Simulation summary

mBJ predicts that disilicon dinitride oxide (space group #36) ((010)-plane biaxial strain: +2.4%, cell clamped out of plane) has a hole mass (harmonic mean over directions) of 2.304 m_e.
PET-MAD-S 1.6 (machine-learned potential) gives Hf2Ti2Si3Ge (space group Pm) (+5.4% shear strain between [001] and [010]) an energy relative to the unstrained cell of 18.50 meV/atom and a shear stress of 6.864 GPa.